Task: estimate the ωB97X-D3(BJ) result for gaseous C2F5 (name: pentafluoroethyl radical).
Answer: lowest Hirshfeld spin population on a single C atom 0.07 and maximum Hirshfeld atomic spin population for C 0.66